Calculated properties

Calculations on Na4Bi3 in Immm with vdW-DF3-opt2 yield a net spin moment of 0.00 μB/atom. With r²SCAN+rVV10, we obtain for Cu2K2SeS in P-6m2 a net spin moment of 0.00 μB/atom. Calculations on Au3Rb4Br in Im-3m with r²SCAN yield a net spin moment of 0.00 μB/atom. With r²SCANh, we obtain for TaBO4 in I41/amd a net spin moment of 0.00 μB/atom. Calculations on Cs4Mg7In2Sn2Sb12 in P23 with r²SCAN+rVV10 yield a net spin moment of 0.00 μB/atom. With r²SCAN, we obtain for PdPtAl4 in P4/mmm a net spin moment of 0.00 μB/atom. Calculations on Hf6BC5 in C2/m with r²SCAN yield a net spin moment of 0.00 μB/atom. With r²SCAN+U, we obtain for monazite CrLaO4 (remark: the magnetic order is undecided) a net spin moment of 0.17 μB/atom.